DFT results

We ran r2SCAN meta-GGA on monoclinic Ti2V4Zn3N3 [No. 15] and found that its average Bader charge of Ti is 1.45 e, its average Bader charge of V is 1.13 e, its average Bader charge of Zn is -0.69 e and its average Bader charge of N is -1.78 e.
We ran r2SCAN+rVV10 on monoclinic Sn6As2TeSe3 [No. 12] and found that its average Bader charge of Sn is 0.81 e, its average Bader charge of As is -0.84 e, its average Bader charge of Te is -0.65 e and its average Bader charge of Se is -0.85 e.
We ran r2SCAN meta-GGA on Ba3Cu2 [P-3m1] and found that its average Bader charge of Ba is 0.94 e and its average Bader charge of Cu is -1.41 e.
When LaTiPt2Al [I-4m2] is calculated with r2SCAN meta-GGA, the average Bader charge of La is 1.60 e, the average Bader charge of Ti is 1.41 e, the average Bader charge of Pt is -2.37 e and the average Bader charge of Al is 1.72 e.
When NaLa2OsO6 [P21/c] is calculated with r2SCAN meta-GGA, the average Bader charge of Na is 0.86 e, the average Bader charge of La is 2.17 e, the average Bader charge of Os is 2.28 e and the average Bader charge of O is -1.25 e.
We ran r2SCAN meta-GGA on monoclinic Sr3Au3Zn8 [No. 12] and found that its average Bader charge of Sr is 1.37 e, its average Bader charge of Au is -1.17 e and its average Bader charge of Zn is -0.08 e.
We ran r2SCAN meta-GGA on monoclinic Ca3MoO6 [No. 12] and found that its average Bader charge of Ca is 1.60 e, its average Bader charge of Mo is 2.90 e and its average Bader charge of O is -1.28 e.
We ran r2SCAN+rVV10 on rhombohedral Hf3ZrS8 [No. 166] and found that its average Bader charge of Hf is 2.24 e, its average Bader charge of Zr is 2.20 e and its average Bader charge of S is -1.12 e.
When rhombohedral PtSe [No. 166] is calculated with r2SCAN+rVV10, the average Bader charge of Pt is -0.03 e and the average Bader charge of Se is 0.03 e.
We ran r2SCAN meta-GGA on tetragonal SrAg2InS4 [No. 121] and found that its average Bader charge of Ag is 0.47 e, its average Bader charge of Sr is 1.58 e, its average Bader charge of In is 1.32 e and its average Bader charge of S is -0.96 e.
When triclinic C36H20Fe4O12P2S2 [No. 2] is calculated with r2SCAN+rVV10, the average Bader charge of Fe is 0.71 e, the average Bader charge of H is 0.07 e, the average Bader charge of C is 0.24 e, the average Bader charge of P is 1.10 e, the average Bader charge of O is -1.20 e and the average Bader charge of S is -0.30 e.
When Rb3PbCe2S6 [C2/m] is calculated with r2SCAN+rVV10, the average Bader charge of Rb is 0.80 e, the average Bader charge of Pb is 1.05 e, the average Bader charge of Ce is 1.96 e and the average Bader charge of S is -1.23 e.
We ran r2SCAN meta-GGA on hexagonal Hf3CoGa3Ge2 [No. 189] and found that its average Bader charge of Hf is 1.45 e, its average Bader charge of Co is -0.92 e, its average Bader charge of Ga is -0.14 e and its average Bader charge of Ge is -1.51 e.
When monoclinic Ba3SrNi2 [No. 12] is calculated with r2SCAN+rVV10, the average Bader charge of Ba is 0.61 e, the average Bader charge of Sr is 0.56 e and the average Bader charge of Ni is -1.14 e.
We ran r2SCAN meta-GGA on La3Au4In4 [Immm] and found that its average Bader charge of La is 1.54 e, its average Bader charge of Au is -1.37 e and its average Bader charge of In is 0.21 e.
We ran r2SCAN meta-GGA on cubic ScMgRh2 [No. 225] and found that its average Bader charge of Sc is 1.57 e, its average Bader charge of Mg is 1.58 e and its average Bader charge of Rh is -1.58 e.
We ran r2SCAN+rVV10 on Rb3CuCl4 [Pmn21] and found that its average Bader charge of Rb is 0.86 e, its average Bader charge of Cu is 0.57 e and its average Bader charge of Cl is -0.78 e.
When tetragonal Rb4CuZn3F12 [No. 139] is calculated with r2SCAN+U, the average Bader charge of Rb is 0.90 e, the average Bader charge of Cu is 1.45 e, the average Bader charge of Zn is 1.51 e and the average Bader charge of F is -0.80 e.
When tetragonal CaRhGa3 [No. 107] is calculated with r2SCAN meta-GGA, the average Bader charge of Ca is 1.42 e, the average Bader charge of Rh is -1.16 e and the average Bader charge of Ga is -0.08 e.
We ran r2SCAN meta-GGA on tetragonal V5WMn4 [No. 123] and found that its average Bader charge of V is 0.62 e, its average Bader charge of W is -0.87 e and its average Bader charge of Mn is -0.56 e.
We ran r2SCAN meta-GGA on rhombohedral CsTl2InF6 [No. 166] and found that its average Bader charge of Cs is 0.93 e, its average Bader charge of Tl is 0.85 e, its average Bader charge of In is 2.16 e and its average Bader charge of F is -0.80 e.
We ran r2SCAN+U on BaPuV2O8 [C2/m] and found that its average Bader charge of Ba is 1.70 e, its average Bader charge of Pu is 2.60 e, its average Bader charge of V is 2.28 e and its average Bader charge of O is -1.11 e.
When Ag(NH3)Br [P21/m] is calculated with r2SCAN+rVV10, the average Bader charge of Ag is 0.48 e, the average Bader charge of N is -1.14 e, the average Bader charge of H is 0.42 e and the average Bader charge of Br is -0.58 e.
When Ca2IrGa [R3m] is calculated with r2SCAN+rVV10, the average Bader charge of Ca is 1.13 e, the average Bader charge of Ir is -2.19 e and the average Bader charge of Ga is -0.08 e.